Compound; Case; Functional; Remark; Energy to release H to an interstitial site 6.3 Å into amorphous In3GaZn2O8, Fermi level at the VBM of amorphous In3GaZn2O8 [eV]; Binding energy of H relative to interstitial H at 6.3 Å into the amorphous In3GaZn2O8, positive for bound, E_F at the a-In3GaZn2O8 midgap [eV]; H dissociation energy to interstitial H 6.3 Å into a-In3GaZn2O8, E_F at the CBM of a-In3GaZn2O8 [eV]
Si on In's site with added H near the interface of amorphous HfO2 on amorphous In3GaZn2O8; 3.3 Å into the amorphous In3GaZn2O8 from interface 1; HSE06; "one site in one model; not checked against measurements"; -0.09; -0.09; -0.09